LiTaMoO6 in R3 by an independent-particle absorption spectrum (r²SCAN, shifted to G0W0's gap) -> birefringence at 285 nm 0.174, refractive index at 285 nm 3.06, calculated height of the onset of absorption above the band gap 0.04 eV